Formula, Space group, Case, Theory, Remark, Substitution energy [eV]
Sr2NiPoO6, #12, "N incorporated on the O sublattice (5-fold site), 1 in 18", r²SCAN, -, 4.6
CaMnFeSi2, #119, "Pt incorporated on the Fe sublattice, 1 in 5", MACE-MPA-0 (machine-learned potential), -, -1.3
Mg2Cd4S5Se, Cm, "Mn substituting for Cd (site 2 of 4), 1 in 12", LDA, doubtful: it includes the strain energy of another functional's geometry, 0.3
Sr5Cu3, Fmmm, "Pd substituting for Cu (8-fold site), 1 in 12", r2SCAN+rVV10, -, -1.4
La2Se3, #11, "Te incorporated on the Se sublattice (4-fold site), 1 in 24", r2SCAN+rVV10, -, 1.0
Ti2MnSe6, C2/m, "V substituting for Ti, 1 in 6", r²SCAN, doubtful: it includes the strain energy of another functional's geometry, 1.4
Ga7AlSb8, Amm2, "Zn substituting for Ga (site 3 of 4), 1 in 14", PET-MAD-S 1.6 (machine-learned potential), -, 0.2
Nb6PtAg, #200, "Cu incorporated on the Pt sublattice, 1 in 4", BEEF-vdW, -, 2.0
Li2Tl, #63, "Pb incorporated on the Tl sublattice, 1 in 12", SevenNet-0 (machine-learned potential), -, -0.2
Ti3Ta3Si4, #5, "Sb incorporated on the Si sublattice (site 3 of 3), 1 in 12", GGA-PBEsol, -, 2.1
Pd4NiCuSn2, #47, "Zn incorporated on the Ni sublattice, 1 in 4", MACE-MPA-0 (machine-learned potential), -, 0.0
Sn5Ge3Si4, Pm, "Ga substituting for Si (next to 2 Ge and 2 Si), 1 in 8", HSE, -, -0.2
TiCu6GeSe8, I-4m2, "P substituting for Se (next to 3 Cu and 1 Ti), 1 in 16", GGA-PBEsol, -, 1.1
ScIn3GaN5, #160, "Sn incorporated on the In sublattice (site 1 of 3), 1 in 9", PET-MAD-S 1.6+D3(BJ) (machine-learned potential), -, -0.3
LaYOs4, F-43m, "Sr substituting for Y, 1 in 4", r2SCAN+D3(BJ)-ATM+SOC, -, 1.7
TeOSe, #11, "P incorporated on the Se sublattice, 1 in 8", r2SCAN+D3(BJ)-ATM, -, 1.6